AlB2-type TiB2 (space group P6/mmm) by PBE => formation energy per atom -1.07 eV/atom [expt.: formation enthalpy -292.6 kJ/mol (298 K)]
CuHgSeCl (space group Pbam) by r²SCAN+rVV10 => formation energy per atom -0.47 eV/atom
LaAgPb (space group P63mc) by PBE => formation energy per atom -0.51 eV/atom
Ba2ZrS4 (space group I4/mmm) by r2SCAN => formation energy per atom -2.23 eV/atom
BeMnI (space group P-3m1) by r²SCAN+rVV10 => formation energy per atom -0.14 eV/atom
Zr-Fe-Co-Au compound ZrFe4Co6Au (space group P4/mmm) by PBE => formation energy per atom -0.11 eV/atom
Li4MnCu4P (space group P4/n) by r2SCAN => formation energy per atom -0.12 eV/atom
SrBe(OH)4 (space group P2_1) by r²SCAN+rVV10 => formation energy per atom -1.92 eV/atom
RbNa2BN2 (space group I4/mmm) by r2SCAN => formation energy per atom -0.65 eV/atom
Ba3SiO4Te (space group P3m1) by PBE => formation energy per atom -2.60 eV/atom
AgAl2Cl7 (space group Cc) by r²SCAN+rVV10 => formation energy per atom -1.59 eV/atom
La-Ni-In compound LaNi2In2 (space group I4/mmm) by r2SCAN => formation energy per atom -0.31 eV/atom
cubic perovskite SrTaO3 (space group Pm-3m) by HSE06 => formation energy per atom -2.90 eV/atom
ScVNi2Sb2 (space group R3m) by r2SCAN => formation energy per atom -0.59 eV/atom
VSe4 (space group C2/c) by r²SCAN+rVV10 => formation energy per atom -0.49 eV/atom
K2NiH6 (space group Fm-3m) by r2SCAN => formation energy per atom -0.28 eV/atom